First-principles data

Q: What does GGA-PBEsol give for KNa$_{2}$POS$_{3}$ (space group Cm, No. 8) ((001) biaxial strain, ε = +4.5%)?
A: The volume per atom is 22 Å3/atom.

Q: What does PET-MAD-S 1.6 (machine-learned potential) give for FrPdO$_{2}$ (space group Cmcm, No. 63)?
A: The volume per atom is 25 Å3/atom.

Q: What does r²SCAN give for Co$_{3}$PtNi$_{2}$ (space group P3m1, No. 156)?
A: The net spin moment is 1.2 μB per atom.

Q: What does HSE give for GaAl3PSb3 (space group R3m)?
A: The volume per atom is 27 Å3/atom.

Task: estimate the GGA-PBEsol result for La$_{2}$CuPS$_{5}$ (space group Ima2, No. 46).
Answer: theoretical band gap 1.4 eV

Task: estimate the optPBE-vdW result for Mo$_{2}$InGaO$_{6}$ (space group Pm, No. 6).
Answer: volume per atom 14 Å3/atom

Task: estimate the GGA-PBEsol result for MgScGa$_{2}$ (space group P4/mmm, No. 123) (remark: doubtful).
Answer: average v$_{F}$ 7.675 10⁵ m/s

Task: estimate the HSE03 result for τ-MnAl (space group P4/mmm).
Answer: theoretical band gap 0.0 eV

Task: estimate the TASK result for CdThBr6 (space group C2/m).
Answer: electron effective mass 1.90 m0

Task: estimate the AK13 result for Ca$_{4}$BiTe$_{2}$Cl (space group I4/mmm, No. 139).
Answer: directionally averaged hole effective mass (harmonic mean) 0.825 m0

Q: What does r²SCAN give for Rh$_{5}$Sn (space group R32, No. 155)?
A: The density of electronic states g(E) within roughly 0.2 eV on either side of the Fermi level is 1.559 states/eV per atom, the orientationally averaged unscreened plasma frequency is 3.177 eV, the bare in-plane plasma frequency ω$_{p}$,ab is 3.111 eV, the intraband plasma frequency ω$_{p}$ (E ∥ c) is 3.304 eV, the bulk resistivity × MFP, directional mean is 11.18 10⁻¹⁶ Ω m² and the basal-plane ρλ is 11.87 10⁻¹⁶ Ω m².

Task: estimate the r²SCAN+SOC result for V$_{5}$Al (space group Cmmm, No. 65).
Answer: density of electronic states g(E) within roughly 0.2 eV on either side of the Fermi level 0.887 states/eV per atom